Simulation summary

With r2SCAN, we obtain for a dangling bond on a Ga atom bonded to three N, with F added, near the interface of Si3N4 on the polar orientations of Al0.25Ga0.75N (site in Al0.25Ga0.75N, distance to interface 1 = 0.6 Å, Al0.25Ga0.75N(0001) metal face next to Si3N4) (remark: one site in one model; the site was built around H, so may be tight; a lower structure may be missing; the passivant also bonds to other atoms; not checked against measurements) a F trapping energy relative to the F interstitial 6.0 Å into Al0.25Ga0.75N (positive = bound), E_F at the gap center of Al0.25Ga0.75N of 4.03 eV.